Relaxed structures from a DFT study of In on Si's site near the interface of amorphous SiO2 on amorphous InGaZnO4 (model 2)

They can include metastable forms and reference structures, such as a clean host or a free molecule. Learned potentials proposed many of the starting structures, and made any amorphous part.

A periodic cell (Ga40In41O300Si69Zn40, charge +1), relaxed in HSE06:
490
Lattice="11 11 0 -11 11 0 0 0 26.7144" pbc="T T T"
In -2.708 5.639 0.023
O 3.572 9.089 0.023
In 0.003 9.025 0.085
O -7.494 9.054 0.106
O 6.965 12.316 0.053
O -4.064 12.4 0.123
In -2.575 16.622 0.086
In 0.055 19.988 0.106
Zn -2.008 12.119 0.231
Zn 9.009 12.096 0.195
O -3.771 3.818 0.463
Zn -0.342 3.496 0.603
O -3.788 14.895 0.579
O -4.285 6.852 0.746
O 6.835 6.852 0.711
Zn -0.26 14.445 0.678
O -4.181 9.423 0.942
O 6.834 9.395 0.877
Zn 5.872 11.043 0.902
O -1.253 10.535 1.006
O 9.776 10.508 0.962
Zn -5.115 11.09 0.957
Ga -8.454 10.543 1.095
Ga 2.574 10.504 1.131
Zn 2.72 7.582 1.171
Zn 2.715 18.565 1.242
O -1.206 18.801 1.317
O -1.182 7.852 1.382
O -1.534 2.354 1.724
Zn 2.286 2.599 1.733
O 4.027 6.298 1.688
O 4 17.252 1.731
O 1.523 9.135 1.81
O -6.769 11.005 1.801
O 4.255 10.986 1.811
O -1.516 13.363 1.769
Zn 2.362 13.549 1.78
O 1.478 20.172 1.803
O 0.924 4.076 2.008
O -1.984 5.302 2.032
O -9.367 11.865 2.145
O 1.003 15.05 2.07
O -1.894 16.291 2.083
In 8.536 9.208 2.241
O 1.65 11.834 2.175
Zn -0.255 6.489 2.317
In -2.471 9.215 2.29
Zn -0.244 17.511 2.341
Zn -0.443 0.748 2.42
Zn -0.442 11.733 2.449
In -3.109 3.416 2.571
In -5.247 6.656 2.618
In 5.798 6.668 2.559
In -3.091 14.412 2.631
O 1.528 6.815 2.925
O -7.506 14.367 2.957
O 3.548 14.356 2.985
O 1.524 17.839 2.957
In 2.91 5.303 3.199
In 2.876 16.267 3.22
O 7.506 7.646 3.441
O -4.411 13.014 3.392
O 6.606 13.015 3.379
O -3.518 7.628 3.466
Ga -6.452 10.271 3.491
Ga 4.573 10.273 3.513
O -2.082 10.815 3.545
O 8.947 10.808 3.507
Ga 1.648 8.568 3.636
O -4.213 16.085 3.64
Ga 1.637 19.595 3.647
O -4.247 5.065 3.66
O -7.473 8.765 3.74
O 3.539 8.775 3.748
Ga -2.497 5.961 3.795
O -4.658 10.19 3.789
O 6.372 10.194 3.784
Ga -2.474 16.983 3.814
In 0.091 3.643 3.854
In 0.103 14.623 3.879
Zn -6.214 13.414 4.01
Zn 4.821 13.406 4.055
O 0.144 1.656 4.209
O 0.157 12.64 4.233
Zn -9.098 11.84 4.272
Zn 1.909 11.806 4.281
O -1.859 4.048 4.371
O 4.475 6.294 4.404
O -0.9 6.654 4.383
Ga -3.649 11.661 4.424
Ga 7.393 11.663 4.382
O -1.836 15.058 4.396
O -0.899 17.702 4.418
O -7.148 11.637 4.514
O 3.862 11.638 4.523
O 4.439 17.277 4.453
O 0.909 9.998 4.604
O 0.92 21.018 4.618
O 1.55 4.678 5.075
Zn -4.133 8.675 5.127
Zn 6.901 8.688 5.126
Zn 10.077 11.115 5.141
O 1.553 15.668 5.109
Zn -0.927 11.112 5.152
Ga -5.252 16.177 5.321
Ga 5.735 16.156 5.347
Ga -7.298 7.726 5.484
Ga 3.729 7.744 5.456
O 1.79 7.786 5.543
O -2.393 12.361 5.641
O 8.6 12.352 5.636
O -6.43 14.69 5.567
O 4.56 14.675 5.608
O 1.776 18.803 5.566
O -5.991 9.025 5.985
O 5.035 9.042 5.979
Ga 2.776 3.658 6.116
In 0.241 6.359 6.111
O 6.643 6.757 6.133
O -2.697 9.569 6.081
O 8.334 9.583 6.095
Ga 2.772 14.632 6.148
In 0.254 17.378 6.14
O -4.392 6.749 6.167
O -8.675 12.86 6.24
O -4.846 11.982 6.266
O 6.139 12.003 6.311
O 2.33 12.832 6.279
In -2.024 3.269 6.392
O -3.98 4.248 6.446
In -1.99 14.265 6.398
O -3.953 15.258 6.406
Ga 1.092 9.501 6.452
In -6.691 11.067 6.532
Ga 1.091 20.52 6.476
In 4.302 11.093 6.551
O -0.005 0.017 6.907
O -0.004 10.999 6.918
O 3.962 6.706 7.024
O -1.493 5.361 7.115
O -1.448 16.346 7.098
O 3.921 17.723 7.09
O -8.315 9.912 7.291
O 2.686 9.909 7.265
Zn -3.156 11.42 7.273
Zn 7.83 11.414 7.285
Zn -4.858 13.723 7.259
Zn 6.128 13.716 7.347
Ga -3.265 16.826 7.323
Ga 0.861 1.555 7.375
O -0.161 3.076 7.356
Ga -3.303 5.825 7.359
O -0.147 8.343 7.419
Ga 0.869 12.526 7.414
O -0.148 14.052 7.397
Zn -5.484 7.78 7.528
Zn 5.542 7.779 7.505
O -0.117 19.381 7.498
Ga -1.961 8.848 7.554
Ga -1.944 19.872 7.584
O 2.809 4.156 7.868
O 2.799 15.125 7.905
O -2.957 13.317 8.119
O 8.02 13.312 8.136
O 1.031 6.12 8.166
O 1.056 17.148 8.226
Ga 2.937 5.986 8.34
O -2.794 18.43 8.337
O -2.843 7.461 8.39
Ga 2.938 16.938 8.394
Zn -0.103 4.56 8.629
O -6.615 11.652 8.602
O 4.347 11.673 8.634
Zn -0.078 15.573 8.622
O -2.617 10.166 8.741
O 8.37 10.153 8.783
Zn -7.684 13.55 8.852
Zn 3.291 13.538 8.928
O -9.368 12.513 9.045
O -5.609 14.105 8.992
O -3.889 5.325 9.101
O -5.611 8.821 9.067
O 5.391 8.797 9.058
O 1.589 12.514 9.109
O 5.389 14.092 9.099
O -3.849 16.308 9.069
Ga 0.624 7.845 9.213
In 3.501 9.749 9.189
In -7.507 9.773 9.214
Ga 0.633 18.886 9.3
O 2.535 7.775 9.517
O 2.534 18.834 9.669
Ga -2.437 2.725 9.82
O 4.123 5.794 9.792
Ga -2.413 13.777 9.786
Ga -2.343 17.255 9.829
Ga -2.34 6.211 9.857
Zn -1.138 10.62 9.942
Ga -5.392 15.694 9.898
O 4.054 16.752 9.892
O 0.515 9.627 9.975
Zn 9.838 10.62 10.028
Ga 5.591 15.703 9.973
O -1.059 1.552 10.103
O -1.539 15.46 10.125
O -1.565 4.422 10.15
O -0.734 7.144 10.223
In -3.916 8.989 10.193
O -1.097 12.557 10.23
O 0.498 20.619 10.165
In 7.015 9.06 10.268
O -0.731 18.138 10.267
In -5.742 12.388 10.403
Ga 0.657 2.045 10.479
In 5.189 12.373 10.493
Ga 0.641 13.066 10.554
O 1.002 3.849 10.839
O -7.318 13.688 10.828
O 3.633 13.707 10.92
O 1.006 14.87 10.888
O -3.681 13.221 11.046
Ga 3.619 7.12 11.101
O 3.431 10.611 11.076
O -7.548 10.669 11.101
O -3.19 7.168 11.208
O 7.377 13.181 11.156
Ga 3.562 18.145 11.198
O -3.194 18.223 11.174
O -4.873 10.657 11.266
O 6.058 10.672 11.309
O -2.264 9.772 11.448
O 8.706 9.822 11.514
Ga 2.7 3.943 11.633
In 1.493 10.15 11.73
Ga 2.692 15.005 11.721
O -5.147 15.798 11.737
O -5.78 7.841 11.831
O 5.89 15.79 11.803
O 5.182 7.899 11.889
In -9.455 10.221 11.893
Zn -0.421 15.803 11.909
Zn -0.466 4.618 11.98
O 0.824 1.184 12.063
O 0.878 12.145 12.114
O 2.918 5.718 12.196
O 2.583 8.287 12.231
In -1.429 7.962 12.256
In -3.251 11.49 12.276
O 2.875 16.791 12.309
In -1.424 19.04 12.272
O -8.303 8.439 12.465
In 7.586 11.436 12.455
In -6.455 9.676 12.591
Zn -4.182 14.412 12.645
Zn 6.895 14.417 12.709
In -4.405 17.487 12.743
O -0.333 6.304 12.828
In -4.429 6.471 12.81
In 4.272 9.649 12.781
O -0.271 17.428 12.87
Zn 1.369 7.03 13.09
O 0.173 9.106 13.242
O 2.631 3.462 13.408
O -4.771 12.748 13.385
O 6.121 12.838 13.448
Zn 1.345 18.287 13.354
O -0.776 14.452 13.512
O 2.458 14.566 13.497
O -3.035 15.74 13.542
O 0.227 20.136 13.453
O -0.624 3.383 13.658
O -2.945 4.633 13.683
O -2.972 7.605 13.845
O 2.323 10.462 13.794
O -2.955 18.661 13.829
In 1.11 2.056 13.927
O -2.114 11.693 13.878
In 0.871 13.163 13.88
O -8.992 10.954 14.005
In 3.445 5.158 14.205
O -5.614 10.46 14.238
O 5.334 10.552 14.236
O 8.414 11.076 14.199
O 5.21 6.327 14.418
In 3.281 16.238 14.352
O -5.907 6.386 14.476
Si 1.005 9.846 14.454
Si -1.914 15.066 14.51
Si -1.813 3.947 14.645
Si -5.412 11.991 14.673
Si 5.444 12.074 14.72
Si 0.884 21.03 14.678
O 2.063 6.49 14.981
O 0.077 11.067 15.005
O -6.79 12.74 15.072
O 3.994 12.727 15.078
Si -1.554 10.959 15.161
O 2.044 17.668 15.245
O 10.78 11.043 15.291
O -2.543 2.727 15.433
Si 7.961 7.982 15.408
Si -2.917 8.091 15.389
O -2.105 9.471 15.366
O 3.832 8.305 15.54
Si 9.206 10.67 15.49
O -2.734 14.031 15.46
O -1.139 15.968 15.641
Si 5.157 7.392 15.675
O 6.416 8.365 15.727
O 1.242 8.861 15.706
O 1.482 13.519 15.748
O 1.758 2.622 15.771
Si -5.81 7.297 15.849
O 9.049 9.087 15.813
O -1.214 4.872 15.856
O -4.462 8.149 15.901
O 1.407 20.106 15.886
Si 2.358 7.743 15.968
O -7.076 8.289 16.016
O -4.456 12.126 15.988
O 3.998 4.163 16.117
O 6.325 12.33 16.07
Si 3.025 13.488 16.093
Si -7.696 13.593 16.066
O 3.672 15.083 16.218
Si 2.368 18.892 16.28
O -2.833 17.717 16.396
O -2.149 7.179 16.453
O -1.886 11.766 16.512
Si -3.089 12.827 16.472
Si 7.795 12.781 16.559
O 8.721 11.481 16.793
Si -1.65 16.78 16.925
O -5.959 6.212 17.041
O 4.981 6.456 16.982
Si -1.722 5.774 17.097
Si 4.801 4.913 17.374
O 2.392 7.389 17.527
Si 4.476 15.783 17.497
O 3.12 12.899 17.581
O -7.474 13.143 17.59
O -4.746 15.284 17.574
O -3 5.112 17.839
O -0.516 17.553 17.758
O 5.685 14.858 17.934
O 2.152 18.626 17.876
O -3.166 13.354 18.004
O 7.808 13.492 18.011
O -0.61 6.061 18.238
O -9.901 12.066 18.194
O -2.272 15.87 18.212
O 0.797 11.61 18.438
Si -3.802 3.887 18.509
Si -3.521 14.823 18.509
O 3.99 4.75 18.74
Si 2.054 12.63 18.747
Si -8.591 12.932 18.707
O 3.458 15.972 18.711
O -0.542 20.998 18.898
Si 2.518 7.843 19.069
O 2.907 9.391 19.248
Si 0.12 0.443 19.291
O 1.729 3.262 19.295
O -1.036 9.646 19.349
O 1.405 14.011 19.28
Si 2.162 19.016 19.433
Si -0.049 10.92 19.648
Si -0.166 6.454 19.745
O 1.124 7.418 19.737
O -8.157 9.444 19.681
In -0.756 17.02 19.656
O 3.687 7.064 19.847
O -7.718 12.095 19.795
O 3.005 11.958 19.874
O -1.052 1.29 20.02
O -3.834 4.012 20.111
O -3.774 14.875 20.087
O 0.578 18.991 20.092
Si 3.928 5.521 20.173
Si -0.635 20.105 20.242
Si 3.552 16.44 20.262
O 2.923 17.927 20.313
Si 2.675 10.484 20.431
O -0.99 12.024 20.395
O -1.897 19.019 20.416
O 0.194 5.061 20.512
O -1.277 7.329 20.548
Si -8.314 10.809 20.546
O -9.904 11.075 20.565
Si 1.425 4.026 20.687
Si -1.663 8.895 20.686
O 1.09 10.437 20.719
Si 1.263 14.657 20.757
O -0.006 15.653 20.804
O 5.062 16.451 20.784
O 5.32 5.438 20.937
O 7.843 8.548 20.882
O -3.262 8.988 21.001
O 2.761 4.859 21.059
O 2.623 15.461 21.123
Si -4.504 15.465 21.414
Si 6.317 15.597 21.362
O 7.932 11.303 21.515
Si 9.512 11.638 21.454
O -0.925 21.058 21.506
O 3.541 10.237 21.739
O 1.178 2.866 21.779
Si -1.562 11.508 21.828
O 1.154 13.451 21.815
O -1.135 9.902 21.899
O -3.184 11.484 21.873
O -7.767 10.709 22.021
Si 7.584 9.796 22.066
O -3.762 5.574 22.223
O 5.997 9.658 22.235
Si -3.741 9.978 22.225
O 5.735 14.364 22.223
O -3.473 16.382 22.216
O -5.342 9.884 22.262
O -5.132 14.254 22.265
O -0.92 1.542 22.648
Si 4.696 10.44 22.83
Si -6.534 10.629 23.046
O -0.958 12.434 22.996
Si 0.475 2.26 23.097
O 5.108 11.979 23.103
Si 0.514 13.078 23.233
O -1.457 5.019 23.368
O -2.222 7.42 23.38
O -2.037 18.285 23.362
Si -2.814 5.91 23.489
O 8.281 9.709 23.513
O -5.989 12.075 23.494
Si 5.306 13.525 23.517
O -1.32 15.85 23.454
Si -2.636 16.784 23.543
Si -5.654 13.636 23.649
O -3.183 9.726 23.735
O -9.685 12.204 24.001
O 0.352 3.461 24.139
O 1.375 12.038 24.118
O 4.132 9.821 24.202
O 3.898 14.064 24.154
O -7.042 14.331 24.165
O 0.579 14.377 24.176
O 0.91 5.97 24.267
O -7.089 9.839 24.317
O 0.994 16.906 24.311
Si -2.144 8.664 24.411
Si -1.93 19.561 24.357
Si -0.29 4.891 24.455
Si -0.138 15.766 24.521
O 3.203 7.354 24.722
O 6.446 13.728 24.667
O -4.515 13.888 24.776
O 3.255 18.289 24.812
O -0.483 19.966 24.849
O -3.541 5.626 24.87
O -0.712 9.168 24.87
O -3.395 16.614 24.918
Si 2.054 6.378 25.34
Si 4.068 8.62 25.284
O 5.622 8.179 25.444
Si -6.986 8.619 25.363
Si 2.122 17.285 25.41
O -5.403 8.312 25.486
Si 1.182 1.282 25.633
Si 3.455 3.524 25.689
O 8.21 8.239 25.703
Si 1.186 12.193 25.725
Si 3.467 14.378 25.679
O -2.83 8.144 25.814
O 2.855 15.859 25.847
O 2.787 4.98 25.858
O -0.833 4.885 26.002
O -0.721 15.792 26.052
O -0.241 1.827 26.161
O 2.336 2.404 26.204
O -0.226 12.797 26.21
O 1.501 10.745 26.34
O -9.443 10.844 26.25
O 2.36 13.292 26.291
Si 6.364 13.778 26.294
Si -4.657 13.876 26.395
Si 6.814 8.182 26.5
O 1.336 7.152 26.558
Si -4.245 8.207 26.575
O 4.771 14.038 26.614
O 1.38 18.028 26.632
O -6.265 14.154 26.654

A periodic cell (Ga40In41O300Si69Zn40, net moment 1 μB), relaxed in HSE06:
490
Lattice="11 11 0 -11 11 0 0 0 26.7144" pbc="T T T"
In -2.657 5.685 0.035
O -7.462 9.079 0.12
In 0.001 9.059 0.091
O 6.956 12.4 0.111
In -2.607 16.71 0.062
In 0.005 20.046 0.064
O 3.543 9.083 0.171
Zn -1.986 12.167 0.235
Zn 9.028 12.153 0.185
O -4.046 12.433 0.151
O -3.77 3.892 0.508
Zn -0.289 3.527 0.614
O -3.753 14.925 0.552
O -4.264 6.875 0.735
O 6.751 6.888 0.723
Zn -0.276 14.527 0.654
O -4.167 9.449 0.909
O 6.802 9.448 0.941
Zn -5.111 11.111 0.944
O -1.253 10.569 1.002
O 9.762 10.562 0.97
Zn 5.88 11.12 0.961
Ga -8.447 10.552 1.102
Ga 2.553 10.532 1.171
Zn 2.688 18.6 1.233
Zn 2.687 7.584 1.251
O -1.219 18.856 1.327
O -1.209 7.872 1.358
O -1.502 2.398 1.73
Zn 2.343 2.599 1.715
O 3.994 6.272 1.711
O 3.986 17.29 1.716
O 1.464 9.18 1.849
O -6.759 11.033 1.8
O 4.24 11.05 1.836
O -1.49 13.407 1.78
Zn 2.35 13.574 1.779
O 1.47 20.201 1.807
O 0.982 4.09 2.024
O -1.946 5.332 2.045
O -9.357 11.883 2.149
O 1.001 15.082 2.064
O -1.916 16.337 2.066
O 1.639 11.867 2.209
Zn -0.265 6.542 2.327
In -2.481 9.243 2.279
In 8.521 9.241 2.255
Zn -0.27 17.561 2.345
Zn -0.436 0.764 2.419
Zn -0.442 11.757 2.461
In -3.098 3.431 2.579
In -5.249 6.666 2.595
In 5.764 6.666 2.577
In -3.095 14.437 2.607
O 1.512 17.856 2.939
O 1.515 6.836 2.952
O -7.485 14.359 2.975
O 3.54 14.373 2.988
In 2.88 5.282 3.208
In 2.864 16.286 3.198
O 7.486 7.649 3.447
O -4.395 13.031 3.397
O 6.609 13.027 3.385
O -3.523 7.647 3.454
Ga -6.44 10.281 3.481
Ga 4.564 10.283 3.509
O -2.072 10.824 3.549
O 8.936 10.825 3.521
O -4.236 5.078 3.64
O -4.229 16.084 3.637
Ga 1.642 19.61 3.635
Ga 1.634 8.594 3.662
O -7.465 8.777 3.73
O 3.533 8.78 3.747
In 0.095 3.638 3.833
Ga -2.496 5.985 3.793
O -4.645 10.202 3.775
O 6.36 10.204 3.792
Ga -2.49 16.994 3.809
In 0.088 14.633 3.858
Zn -6.197 13.412 4.022
Zn 4.813 13.411 4.041
O 0.155 1.659 4.216
Zn -9.088 11.843 4.259
Zn 1.906 11.838 4.315
O 0.144 12.658 4.257
O -1.844 4.058 4.365
O 4.458 6.283 4.417
O -0.915 6.697 4.399
Ga -3.643 11.674 4.428
Ga 7.372 11.674 4.414
O -1.846 15.072 4.389
O 4.449 17.278 4.426
O -0.913 17.715 4.414
O -7.143 11.638 4.511
O 3.864 11.641 4.538
O 0.914 10.018 4.639
O 0.922 21.025 4.615
O 1.549 4.664 5.085
Zn -4.119 8.688 5.118
Zn 6.894 8.687 5.117
Zn 10.092 11.112 5.134
O 1.548 15.675 5.098
Zn -0.922 11.107 5.163
Ga -5.258 16.159 5.32
Ga 5.741 16.156 5.326
Ga -7.287 7.729 5.463
Ga 3.722 7.73 5.462
O 1.786 18.8 5.544
O 1.789 7.79 5.553
O 8.624 12.347 5.638
O -6.435 14.678 5.587
O 4.569 14.676 5.606
O -2.388 12.349 5.654
O -5.973 9.02 5.976
O 5.037 9.019 5.983
Ga 2.772 3.642 6.136
In 0.247 6.361 6.106
O -4.367 6.73 6.142
O 6.644 6.732 6.128
O -2.692 9.569 6.101
O 8.322 9.572 6.096
Ga 2.774 14.649 6.146
In 0.254 17.364 6.116
O -4.842 11.969 6.255
O 6.172 11.977 6.268
O -8.657 12.836 6.272
O 2.328 12.848 6.27
In -1.99 3.251 6.379
O -3.951 4.23 6.403
In -1.989 14.25 6.395
O -3.954 15.232 6.399
Ga 1.092 9.503 6.48
In -6.694 11.067 6.524
In 4.329 11.062 6.541
Ga 1.094 20.501 6.463
O -0.006 10.993 6.936
O -0.003 21.992 6.914
O 3.954 6.691 7.034
O 3.941 17.703 7.047
O -1.457 5.321 7.085
O -1.453 16.324 7.092
Ga -3.268 5.798 7.323
O -8.308 9.892 7.273
O 2.699 9.895 7.274
Zn -3.156 11.393 7.289
Zn 7.861 11.395 7.281
Zn -4.853 13.702 7.263
Zn 6.155 13.704 7.283
Ga -3.264 16.8 7.314
Ga 0.878 1.515 7.402
O -0.144 3.032 7.372
O -0.139 8.338 7.437
Ga 0.876 12.518 7.412
O -0.151 14.033 7.397
O -0.127 19.343 7.448
Zn -5.454 7.748 7.499
Zn 5.555 7.74 7.497
Ga -1.961 8.839 7.577
Ga -1.949 19.841 7.572
O 2.8 4.136 7.891
O 2.808 15.135 7.905
O -2.964 13.285 8.129
O 8.049 13.286 8.125
O 1.037 6.107 8.163
O 1.048 17.112 8.176
O -2.795 7.399 8.35
O -2.796 18.404 8.338
Ga 2.94 5.972 8.358
Ga 2.95 16.967 8.379
Zn -0.084 4.539 8.597
O -6.603 11.614 8.596
O 4.399 11.625 8.607
Zn -0.07 15.543 8.615
O -2.645 10.123 8.778
O 8.373 10.124 8.776
Zn -7.687 13.525 8.873
Zn 3.317 13.527 8.894
O -5.616 14.077 8.992
O 5.398 14.078 9.018
O -3.833 5.267 9.066
O -5.594 8.746 9.061
O 5.412 8.739 9.058
O -9.367 12.478 9.081
O 1.636 12.481 9.088
O -3.844 16.273 9.054
Ga 0.633 7.825 9.222
In -7.472 9.706 9.181
In 3.541 9.706 9.181
Ga 0.638 18.824 9.236
O 2.541 7.746 9.538
O 2.546 18.746 9.573
Ga -2.401 2.698 9.805
O 4.13 5.762 9.807
Ga -2.316 6.19 9.825
Ga -2.408 13.704 9.805
O 4.141 16.761 9.83
Ga -2.326 17.195 9.813
Ga -5.38 15.665 9.896
Ga 5.635 15.666 9.924
O 0.477 9.582 10.019
Zn -1.189 10.578 10.011
Zn 9.825 10.576 10.021
O -1.521 4.393 10.129
O -1.534 15.399 10.122
O 0.487 20.571 10.062
O -1.048 1.509 10.176
O -0.705 7.088 10.234
O -1.06 12.514 10.192
O -0.712 18.084 10.23
In -3.98 8.965 10.287
In 7.035 8.984 10.269
In -5.725 12.35 10.391
In 5.279 12.362 10.414
Ga 0.679 1.987 10.539
Ga 0.672 12.997 10.536
O -7.305 13.632 10.848
O 1.034 3.78 10.911
O 3.701 13.652 10.873
O 1.037 14.799 10.876
Ga 3.65 7.067 11.135
O 3.456 10.547 11.065
O -7.555 10.559 11.063
O -3.67 13.147 11.078
O 7.361 13.155 11.098
O -3.157 7.137 11.184
O -3.169 18.147 11.166
Ga 3.655 18.075 11.158
O -4.93 10.636 11.291
O 6.087 10.641 11.264
O -2.305 9.737 11.506
O 8.713 9.736 11.509
Ga 2.739 3.885 11.685
In 1.53 10.098 11.726
Ga 2.726 14.903 11.694
O -5.125 15.754 11.726
O 5.928 15.755 11.749
In -9.462 10.1 11.772
Zn -0.441 4.649 11.928
O -5.739 7.857 11.877
O 5.231 7.853 11.889
Zn -0.435 15.674 11.896
O 0.887 1.089 12.12
O 0.917 12.091 12.103
O 2.968 5.658 12.249
In -1.381 7.946 12.245
In -1.385 18.945 12.246
O 2.635 8.238 12.264
O 2.972 16.676 12.267
O 2.678 19.262 12.316
In -3.379 11.403 12.404
In 7.607 11.388 12.421
Zn -4.157 14.371 12.639
In -6.623 9.64 12.728
Zn 6.924 14.39 12.668
In -4.362 17.422 12.75
O -0.277 6.295 12.837
In -4.351 6.427 12.778
In 4.329 9.614 12.762
O -0.253 17.31 12.825
Zn 1.427 6.994 13.152
Zn 1.412 18.073 13.223
O 0.239 9.076 13.256
O 0.276 20.039 13.336
O 2.637 3.392 13.456
O -4.822 12.791 13.47
O 6.202 12.815 13.46
O -0.733 14.358 13.506
O 2.553 14.44 13.468
O -2.975 15.679 13.497
O -0.665 3.412 13.625
O -2.931 4.694 13.589
O -2.876 7.571 13.836
O 2.396 10.45 13.79
O -8.622 10.511 13.819
O -2.897 18.589 13.809
In 0.981 2.089 13.907
O 8.857 11.523 13.936
O -2.094 11.626 13.883
In 0.931 13.096 13.888
O -5.456 10.441 14.186
O 5.544 10.472 14.15
In 3.473 5.069 14.271
In 3.416 16.101 14.296
O -5.765 6.235 14.423
O 5.264 6.224 14.421
Si 1.079 9.83 14.454
Si -1.873 15.005 14.493
Si 1.093 20.858 14.513
Si -1.829 4.032 14.602
Si -5.402 11.954 14.74
Si 5.589 11.981 14.713
O 2.145 6.463 15.046
O -10.896 11.045 15.042
O 0.13 11.046 14.992
O 4.139 12.575 15.129
O 2.15 17.523 15.142
Si -1.505 10.922 15.168
Si 9.473 10.855 15.225
O -6.841 12.532 15.213
O -2.666 2.931 15.449
Si -2.852 8.059 15.377
O -2.006 9.418 15.394
O -2.711 13.971 15.425
Si -2.888 19.022 15.367
O 9.048 9.323 15.473
O 3.957 8.251 15.559
O -1.109 15.923 15.584
O 1.672 2.491 15.742
Si -5.724 7.233 15.73
Si 5.245 7.276 15.69
O -6.992 8.236 15.694
O 1.355 8.857 15.703
O 1.627 13.43 15.735
O -1.146 4.939 15.782
O -4.415 8.133 15.823
O 6.542 8.195 15.776
O 1.423 19.935 15.791
Si 2.467 7.74 16.004
O -4.426 12.102 16.038
O 6.533 12.133 16.034
Si -7.799 13.422 16.131
Si 3.162 13.39 16.098
Si 2.494 18.788 16.109
O 3.952 3.977 16.159
O 3.843 14.979 16.168
O -2.37 17.963 16.444
O -2.186 7.14 16.503
O -1.844 11.733 16.512
Si -3.042 12.807 16.49
Si 7.938 12.782 16.504
O 9.091 11.662 16.56
Si -1.444 16.739 16.934
O -5.922 6.206 16.967
O 4.972 6.302 16.952
Si -1.621 5.763 17.094
Si 4.767 4.767 17.389
Si 4.624 15.732 17.433
O 2.473 7.47 17.576
O 3.25 12.847 17.601
O -4.798 15.139 17.631
O -7.785 12.946 17.66
O -0.149 17.218 17.722
O 2.521 18.609 17.716
O -2.774 4.991 17.923
O 5.878 14.872 17.875
O -3.073 13.356 18.008
O 7.902 13.36 18.011
O -2.317 15.905 18.062
O -0.468 6.12 18.17
O 0.778 0.857 18.412
O 0.85 11.672 18.377
Si -3.64 3.777 18.525
Si -3.455 14.839 18.49
O 3.883 4.646 18.707
O 3.61 15.877 18.654
Si 2.15 12.621 18.752
Si -8.942 12.826 18.77
Si 2.58 7.832 19.143
O 1.446 3.245 19.23
O -1.076 9.726 19.235
Si 2.669 19.043 19.244
O 9.857 9.929 19.258
O 1.58 14.02 19.291
O 3.018 9.346 19.438
O -7.845 9.543 19.495
Si -0.069 10.988 19.537
Si -0.118 0.154 19.58
Si -0.144 6.501 19.716
In -0.348 17.238 19.721
O 1.161 7.439 19.778
O 3.71 6.96 19.863
O 3.048 11.912 19.896
O -8.08 12.162 19.976
O -3.684 3.82 20.133
Si 3.876 5.399 20.148
O -3.678 14.894 20.081
O 3.521 18.014 20.131
O 1.291 18.676 20.098
Si 3.782 16.407 20.175
O -0.993 12.086 20.309
O -0.994 1.276 20.383
O -1.294 7.399 20.431
O 0.115 5.113 20.524
Si 2.622 10.491 20.515
Si -8.386 10.691 20.539
Si 1.29 4.004 20.65
Si -1.676 8.964 20.58
O -9.98 10.522 20.572
O 1.023 10.45 20.614
O -1.438 18.638 20.571
Si -1.752 20.177 20.614
Si 1.39 14.709 20.743
O 5.283 16.319 20.682
O 0.094 15.621 20.765
O 5.268 5.277 20.886
O -3.267 9.047 20.936
O 7.658 9.338 20.947
O 2.672 4.77 21
O 2.72 15.616 21.066
Si -4.469 15.439 21.389
Si 6.479 15.476 21.356
O 1.072 2.877 21.782
O -1.132 9.942 21.806
O 9.83 10.158 21.834
Si -1.53 11.557 21.753
Si 9.422 11.758 21.817
O 1.334 13.516 21.838
O -3.15 11.528 21.865
O 3.216 10.357 21.983
O -7.764 10.573 21.99
O 7.805 11.745 21.978
O -3.613 5.475 22.202
Si -3.706 10.015 22.195
O -3.573 16.44 22.239
O -5.303 9.917 22.274
Si 7.278 10.21 22.274
O -5.055 14.206 22.253
O 5.782 14.343 22.262
O 5.701 10.031 22.416
O -0.873 12.466 22.901
O -0.923 1.662 22.973
Si -6.541 10.624 23.02
Si 4.374 10.663 23.045
Si 0.53 2.339 23.194
Si 0.566 13.153 23.195
O 4.702 12.21 23.327
O -1.355 4.981 23.401
O -2.156 7.389 23.367
O -6.06 12.098 23.449
O -1.338 16.081 23.415
O -2.259 18.471 23.364
Si -2.718 5.868 23.489
Si -2.717 16.924 23.519
Si -5.641 13.636 23.627
Si 5.223 13.696 23.61
O -3.125 9.712 23.686
O 7.92 9.856 23.73
O -9.578 12.266 24.029
O 1.411 12.143 24.136
O 0.481 14.456 24.123
O 0.576 3.565 24.225
O -7.002 14.38 24.165
O 3.91 14.452 24.229
O 0.93 6.085 24.295
O -7.062 9.868 24.331
O 1.003 16.961 24.305
Si -2.105 8.65 24.382
O 3.92 9.991 24.43
Si -2.121 19.718 24.383
Si -0.197 4.939 24.5
Si -0.182 15.867 24.482
O 6.398 13.796 24.733
O 3.213 7.426 24.796
O -4.503 13.846 24.768
O 3.253 18.324 24.828
O -0.661 20.151 24.84
O -3.463 5.606 24.866
O -0.683 9.166 24.864
O -3.436 16.655 24.91
Si 2.072 6.433 25.386
Si -6.97 8.646 25.369
Si 4.013 8.709 25.396
Si 2.08 17.373 25.428
O -5.391 8.312 25.472
O 5.587 8.339 25.478
Si 1.234 1.315 25.652
Si 3.486 3.568 25.686
Si 1.206 12.268 25.738
O -2.818 8.149 25.781
O 8.171 8.242 25.79
Si 3.449 14.543 25.769
O 2.798 5.016 25.862
O -0.772 4.928 26.035
O -0.747 15.868 26.026
O 2.76 15.977 26.015
O -0.193 1.869 26.167
O 2.396 2.426 26.242
O -0.213 12.859 26.216
O -9.431 10.862 26.258
O 2.368 13.384 26.305
O 1.52 10.817 26.357
Si -4.632 13.901 26.384
Si 6.342 13.857 26.355
O 1.332 7.175 26.611
Si -4.227 8.224 26.552
Si 6.76 8.245 26.552
O 1.319 18.177 26.6
O -6.23 14.213 26.653
O 4.752 14.151 26.689
